{"compound": "4H-SiC with a nitrided SiO2 dielectric on its polar faces", "system": "O atom (bonded to 2 Si at 1.63 Å with an angle of 122°; 4.3 Å from the defect's centre; 3.1 Å into the amorphous SiO2 from the interface at the Si face (0001) of 4H-SiC) at an O vacancy (charge 0; 5.4 Å into the amorphous SiO2 from the interface at the C face (000-1) of 4H-SiC) in a stack", "method": "HSE06", "remark": "one small model of the interface", "O IAO charge (ground state) [e]": -0.94}
{"compound": "(001)-oriented monoclinic HfO2 on amorphous SiO2", "system": "O atom (bonded to 3 Hf at 2.02 to 2.09 Å; 2.5 Å from the defect's centre; 3.3 Å into the monoclinic HfO2 from the interface) at an O vacancy (charge -2; 2.5 Å into the monoclinic HfO2 from the interface) in a stack", "method": "HSE06", "remark": "one small model of the interface", "O IAO charge (ground state) [e]": -0.70}
{"compound": "o-phase Hf0.5Zr0.5O2(100) on an amorphous SiO2 layer", "system": "O atom (bonded to 2 Hf at 2.08 to 2.17 Å and 1 Zr at 2.12 Å; 2.7 Å from the defect's centre; 1.9 Å into the orthorhombic Hf0.5Zr0.5O2 from the interface) at an O vacancy with added 2 F (charge 0; at the interface) in a stack", "method": "HSE06", "remark": "one small model of the interface; the alloy is an ordered stand-in", "O IAO charge (ground state) [e]": -0.82}
{"compound": "amorphous Al2O3 on β-Ga2O3(-201)", "system": "O atom (bonded to 3 Al at 1.78 to 1.93 Å; 2.3 Å from the defect's centre; 4.3 Å into the amorphous Al2O3 from the interface) at an O vacancy (charge 0; 2.6 Å into the amorphous Al2O3 from the interface) in a stack", "method": "HSE06", "remark": "one small model of the interface; the glass has partly ordered", "O IAO charge (ground state) [e]": -0.91}
{"compound": "SiO2/Si(110)", "system": "O atom (bonded to 1 P at 1.61 Å and 1 Si at 1.63 Å with an angle of 153°; bonded to the added P; 1.8 Å into the amorphous SiO2 from the interface) at a Si dangling bond (backed by two O and one Si) with P in place of the Si (charge 0; 1.5 Å into the amorphous SiO2 from the interface) in a stack", "method": "HSE06", "remark": "one small model of the interface", "O IAO charge (ground state) [e]": -0.87}
{"compound": "a-ZrO2/a-Al2O3 stack", "system": "O atom (bonded to 3 Zr at 1.99 to 2.24 Å; 2.4 Å from the defect's centre; 0.7 Å into the amorphous ZrO2 from the interface) at an O vacancy (charge -1; spin moment 1 μB; 1.9 Å into the amorphous ZrO2 from the interface) in a stack", "method": "HSE06", "remark": "one small model of the interface", "O IAO charge (ground state) [e]": -0.75}
{"compound": "HfO2/SiO2 on s-Si0.5Ge0.5(001) (pseudomorphic to Si)", "system": "O atom (bonded to 2 Si at 1.64 Å with an angle of 151°; 1.6 Å from the defect's centre; at the Si0.5Ge0.5/SiO2 interface at the channel's lower face) at a Si dangling bond (backed by one Ge, one O and one Si) (charge 0; spin moment 1 μB; 0.4 Å into the Si0.5Ge0.5 from the Si0.5Ge0.5/SiO2 interface at the channel's lower face) in a stack", "method": "HSE06", "remark": "one small model of the interface; the alloy is an ordered stand-in", "O IAO charge (ground state) [e]": -0.89}
{"compound": "a-Al2O3/a-SiO2 stack", "system": "O atom (bonded to 1 H at 1.02 Å, 1 Si at 1.75 Å and 1 Al at 1.85 Å; bonded to the added H; 0.5 Å into the amorphous SiO2 from the interface) at interstitial H (charge +1; 0.1 Å into the amorphous Al2O3 from the interface) in a stack", "method": "HSE06", "remark": "one small model of the interface; includes a wider rearrangement of the stack", "O IAO charge (ground state) [e]": -0.79}
{"compound": "a-HfO2/a-InGa3Zn2O8 stack", "system": "O atom (bonded to 4 Hf at 2.05 to 2.80 Å; 3.6 Å from the defect's centre; 3.4 Å into the amorphous HfO2 from the interface) at an O vacancy with added 2 F (charge 0; 0.2 Å into the amorphous HfO2 from the interface) in a stack", "method": "HSE06", "remark": "one small model of the interface; includes a wider rearrangement of the stack; a lower structure may be missing", "O IAO charge (ground state) [e]": -0.78}